DFT results

* SnHfS2Se2, two-dimensional structure, in-plane uniaxial ε = +1.5%, ⊥ shortest lattice translation: DFT (PBE) lattice constant a 3.706 Å, lattice constant b 6.706 Å, mean distance to the nearest neighbour 2.588 Å, height between the outermost atoms 3.071 Å, shortest distance from S to its first shell of neighbours 2.496 Å, transverse strain in the plane -0.313 %